DFT results

r²SCAN predicts that beta1-NiZn in P4/mmm has a root-mean-square Fermi velocity of 8.27 10⁵ m/s, a plasma frequency along a of 5.52 eV, a plasma frequency along b of 5.52 eV and a plasma frequency along c of 8.07 eV.